{"formula": "OH-terminated a-SiO₂, 4.1 OH/nm²", "case": "etch step (*O)2SiF2 + HF(g) + H2O(g) → (*O)SiF3 + *OH + H2O(g) (HF breaking the Si-O back bond, with H2O as the proton's relay), Si site with initial d(Si–F) = 1.58, 1.58 Å and d(Si–O) = 1.59, 1.61 Å, 1.45 nm² supercell", "xc": "RPBE//r2SCAN+rVV10", "remark": "not checked against measurements; a better way to the gas may need less; one patch of a glass that a learned potential made; one site of one small amorphous model; the reference surface relaxed to a lower form; the surface is metastable, as it has a lower form", "desorption energy of the volatile product [eV]": 0.30}